Calculated properties

Crystal & System & Theory & Remark & σ$_{armchair}$ (2D, tension positive) [N/m] & Zigzag-direction 2D stress (positive in tension) [N/m] \\
\hline
single-layer SnTe with the SnS-type structure & under +2% uniaxial strain along the armchair direction, zigzag lattice constant fixed, relaxed from a polar initial structure & DFT (LDA) & not checked against measurements & 0.81 & 0.48 \\
SnS-type monolayer SnS & subjected to +2% biaxial strain, after structural optimization of a polar input geometry & DFT (PBEsol) & not checked against measurements & 0.84 & 1.22 \\
an SnS-type monolayer of GeS & at +1% biaxial strain, relaxed from a polar start & r2SCAN+rVV10 & not checked against measurements & 0.35 & 0.69 \\
single-layer SnSe with the SnS-type structure & under +2% uniaxial strain along the armchair direction, zigzag lattice constant fixed, relaxed from a polar initial structure & r2SCAN+rVV10 & not checked against measurements & 0.33 & 0.36 \\
an SnS-type monolayer of GeSe & at -2% strain along the armchair axis with the other axis held, relaxed from a polar start & DFT (LDA) & not checked against measurements & -0.85 & -0.57 \\